Calculated properties

Formula; Symmetry; System; Theory; Remark; Result
t-ZrO₂:Er (P42/nmc) with 6.25% Er on the cation sublattice and 1.56% charge-compensating V_O on the O sublattice; -; clamped to the polar phase's (111) plane at +2% biaxial strain, in its own lowest orientation, one quasi-random Zr30Er2O63 cell; r2SCAN meta-GGA; "the same calculation in r2SCAN+rVV10 missed its lab check; the tetragonal cell is distorted, and is tetragonal only on average"; relative energy with respect to the ferroelectric Pca2_1 film -6.7 meV per formula unit
gas-phase dissociation WOCl4(NCMe)⁻ (in loosely held pieces) → WOCl3(NCMe)⁻ (rearranged) + Cl; -; NCMe: acetonitrile; ωB97M-V//ωB97X-D3(BJ); "not checked against measurements; the ion may have a lower form"; D(0 K) 3.44 eV
bare Ir(111); -; ordered monolayer of the phosphonic acid C6H7O3P (R-PO(OH)2 → RPO3H* + ½ H2, R = phenyl), 3.93 molecules per nm², 2 per cell; rev-vdW-DF2; -; "mean count of surface attachment bonds 2 per molecule; average O–Ir bond length (molecule–surface) 2.16 Å"
monoclinic ZrO₂; P2₁/c, #14; nearest-neighbor N_O–N_O pair, charge -1, spin 1/2, on the O site with 4 Zr at a mean 2.21 Å and the O site with 4 Zr at a mean 2.21 Å, about Ci symmetry, nucleus: Zr with 5 O at 2.07 to 2.30 Å and 2 N at 2.12 to 2.26 Å, 2.12 Å from the atom with the most spin, mean of 2 alike; PBEsol on HSE06 geometries; "this charge is never the stable one; the sign means little, as η is near 1"; C_Q(⁹¹Zr) 30.5 MHz
In-Ga-Zn oxide (amorphous, 3:2:1 metal atomic ratio); -; Ga atom (bonded to 4 O at 1.82 to 1.87 Å) (the lower in coupling of 2 such), defect-free, quenched sample 4; HSE06 on r²SCAN geometries; "such values missed their lab check; a learned potential made the glass"; quadrupole interaction constant C_Q of the ⁷¹Ga nucleus -11.3 MHz
3C-SiC; -; Au_Si, 3C polytype, charge -2, spin 1/2, about Cs symmetry, nucleus: Au with 4 C at 2.14 to 2.15 Å, part of the defect, 2.14 Å from the atom with the most spin; DD-PBE0 on HSE06 geometries; -; local spin population from Voronoi analysis 0.229 electrons
bare Cu(100); -; intact adsorbed PH3, coverage 0.99 per nm²; r²SCAN on r²SCAN+rVV10 geometries; -; Φ (with adsorbate) 3.93 eV
fully dehydroxylated α-quartz SiO₂(0001) surface terminated by siloxane bridges; -; reaction SiH2(NEt2)2 → SiH2(NEt2)* + NEt2* (dissociative adsorption), 1.44 nm² cell; r²SCAN+rVV10; "this method missed its lab check on barriers; may be largely strain; the saddle may be that of another motion"; "E_act (adsorbed reactants → TS) 3.70 eV; ΔE‡ relative to separated reactants 3.11 eV; overall energy barrier (largest rise from any state to a subsequent one) 3.70 eV"
free-standing (110)-cut membrane of rutile-structured SnO₂ (P42/mnm) comprising 2 cationic layers; -; bare; PBEsol on r²SCAN+rVV10 geometries; not checked against measurements; "E_surf (mean of both faces) 1.02 J m-2; energy relative to bulk rutile (P42/mnm) 685.8 meV per cation; magnitude of the vacuum-level offset between the two faces 0.00 eV"
aqueous cleavage of the Si-O bond of SiF3-OAl(OH)3⁻ (a cluster model of a silicate of Al) by F⁻; -; 3 further explicit waters, etchant at 1 mol/L, associative path; ωB97M-V/C-PCM//B3LYP-D4; "this method missed its lab check; continuum solvation is poor at so high a charge; includes the metal's uptake of water; the metal may hold too few waters; forms with a further bridge, which can be much lower, were left out"; "relative Gibbs energy of the pre-reactive complex (25 °C, separated reactants as zero) 33.2 kJ/mol; ΔG(INT1, adduct) at 25 °C relative to separated reactants -5.5 kJ/mol; relative free energy of TS2 at 25 °C (Si-O bond formation, separated reactants taken as zero) 27.4 kJ/mol; ΔG of the second intermediate vs. separated reactants (adduct, 25 °C) 19.8 kJ/mol; G_rel of the 3rd TS (2 H transfers, T = 25 °C, separated reactants as reference) 44.9 kJ/mol; Gibbs free energy change for forming the third intermediate (adduct) from the isolated reactants at 25 °C 6.4 kJ/mol"
Al₇BN₈; Cm; Bi incorporated on the Al sublattice, chemically ordered alloy, 4b site, 4 N neighbors, mean bond length 1.88 Å; DD-RSH-CAM; "the carriers may be the host's own; a charge may not be stable"; lowest stable defect charge state -2 e
Ge(100)-(2×1), with one H on each dimer atom; -; "Ti atom (in C6H18N3Ti; bonded to 3 N, and to Ge of the surface) of the adsorbed product of the step Ge-H* + Ti(NMe2)4 → Ge-Ti(NMe2)3* + HNMe2, coverage 0.78 per nm²"; r²SCAN+rVV10; the product may have lower forms; "length of the shortest titanium–nitrogen bond 1.87 Å; longest Ti–N bond length 1.88 Å; adsorbate–substrate bond distance d(Ti–Ge) 2.68 Å; vertical position with respect to the top non-H surface atom prior to adsorption 2.8 Å"
Pd(111) (clean surface); -; "C atom (in CH3Ga; bonded to 3 H and Ga) of reacted GaMe3 (split into CH3Ga (on Pd) and 2 × CH3 (on Pd)), coverage 0.95 per nm²"; RPBE ΔSCF on r²SCAN+rVV10 geometries; "not checked against measurements; other products may be lower"; ΔBE(C 1s) vs. C bonded to 3 H and Ga in GaMe3(g) (adsorbate-free surface work function added) -0.82 eV
gas-phase dissociative electron attachment e⁻ + Se(NHMe)(NEtMe) → Se(NEtMe)⁻ + NHMe; -; -; B2GP-PLYP-D3(BJ)//ωB97X-D3(BJ); not checked against measurements; minimum energy thermochemically required for the reaction at 0 K 0.56 eV
In-Ga-O in the amorphous phase (In:Ga at. ratio 1:5); -; "Ga atom (bonded to 5 O; 2.33 Å from the defect) at interstitial H (charge -1; as a hydroxyl; nearest metals Ga at 2.3 Å, Ga at 2.8 Å, Ga at 2.8 Å, Ga at 2.8 Å and Ga at 3.2 Å)"; LAK on r²SCAN geometries; "such values missed their lab check; a learned potential made the glass; the structure isn't a minimum in HSE06; metals trap two of the electrons, and in HSE06 such forms are almost never as stable as charge +1"; quadrupole interaction constant C_Q of the ⁷¹Ga nucleus -16.3 MHz
MgZn7Se8; F-43m; B on Zn's site, an ordered alloy, on the 24g site with 4 Se neighbours at a mean 2.46 Å; HSE06 hybrid DFT; this method missed its lab check; "highest stable charge q 1 e; lowest stable defect charge state 0.00 e"
β-Si₃N₄(0001) surface terminated with 6.0 NH₂ and 6.0 NH per nm²; -; "band of the bend of NH bonded to two Si (mixed with the antisymmetric Si-N stretch of NH bonded to two Si; the higher in wavenumber of 2 such; one mode per cell) at the reacting site after the step N-H* + MoF6 → N-MoF5* + HF, 1.5 nm² cell"; DFT (PBEsol); "not checked against measurements; other bonds also changed, which the equation doesn't show; the product may have lower forms"; infrared band strength per cell for out-of-plane polarisation 11 km/mol
GaP; -; nearest-neighbor O_P–Te_P pair, charge +1, spin 1/2, about C1 symmetry, nucleus: Ga with 1 O at 1.95 Å, 2 P at 2.34 to 2.37 Å and 1 Te at 2.67 Å, 3.76 Å from the atom with the most spin; r²SCAN on HSE06 geometries; "this charge is never the stable one; the isotropic part lacks core polarization; in a test radical the isotropic part was over 25% off the all-electron value"; "A_iso(⁶⁹Ga) 120 MHz; anisotropic part (A∥ − a_iso)/2 of the ⁶⁹Ga hyperfine interaction 4.47 MHz"
Al3Ir; P63/mmc; free-standing 0.46 nm thick (10-10) film, 4 atomic layers, both faces Al-terminated; PBEsol on rescaled r²SCAN geometries; "this method missed its lab check on elements' work functions; partly reconstructed from the ideal cut"; work function Φ 4.40 eV
V2AlC; P63/mmc; Ni on V's site; RPBE on r²SCAN geometries; not checked against measurements; solution energy of Ni relative to bulk Ni and bulk V 1.69 eV
Ru(cyclo[CCHCHCHCHCH])(chd) adsorbed on Al/Ru-terminated RuAl(110); -; chd: 1,3-cyclohexadiene; rev-vdW-DF2; an adsorbate's ring lies on the surface, and has nearly left its metal; "net Bader charge of the adsorbate -0.88 e; ΔWF on adsorption, 1.77 nm² per adsorbate -0.74 eV; maximum harmonic vibrational wavenumber of the adsorbate 3094 cm^-1"
GaN; -; Cd_Ga, charge 0, spin 1/2, about Cs symmetry, nucleus: Ga with 4 N at 1.92 to 1.96 Å, 5.17 Å from the atom with the most spin, mean of 2 alike; r²SCAN on HSE06 geometries; "the isotropic part lacks core polarization; in a test radical the isotropic part was over 25% off the all-electron value"; "A_iso(⁶⁹Ga) -20.4 MHz; anisotropic part (A∥ − a_iso)/2 of the ⁶⁹Ga hyperfine interaction 2.50 MHz"
In-Zn-O in the amorphous phase (In:Zn at. ratio 5:1); -; "O atom (bonded to 3 In; 1.64 Å from the defect) at interstitial H (charge -1; as a hydroxyl; nearest metals In at 2.6 Å, In at 2.8 Å, In at 2.8 Å, In at 2.8 Å and In at 2.8 Å)"; r2SCAN meta-GGA; "not checked against measurements; a learned potential made the glass; it may ionize in a larger cell; metals trap two of the electrons, and in HSE06 such forms are almost never as stable as charge +1; includes a lasting rearrangement of the glass; without the cell's charged background, about 0.2 eV higher per unit of positive charge; with the core hole its sign may differ"; "initial-state O 1s core-level shift (CLS) from the mean O binding energy in the defect-free film 0.07 eV; O 1s binding energy shift without final-state effects, relative to the same atom in the absence of the defect 0.25 eV"
clean amorphous HfO₂ after addition of HF at 0.8 nm⁻²; -; recoil ejection of HfF from the surface, kick along the outward normal to the group HfF as a whole, which has 5 Hf-O bonds to the surface and whose Hf lies 2.00 Å below the highest atom, 1.19 nm² cell at 0 K, one trajectory after a recoil of 27.29 eV, the departing fragment being the kicked atoms with any ligands that hung on them, less any that have broken away; r²SCAN molecular dynamics; a learned potential made the glass; "m_sph of the departing fragment at t = 91.3 fs 0.00 Bohr magnetons; m_sph of the departing fragment at t = 110.8 fs 0.00 Bohr magnetons; m_sph of the departing fragment at t = 128.8 fs 0.00 Bohr magnetons; m_sph of the departing fragment at t = 149.8 fs 0.00 Bohr magnetons; m_sph of the departing fragment at t = 170.8 fs 0.00 Bohr magnetons; m_sph of the departing fragment at t = 194.8 fs 0.00 Bohr magnetons"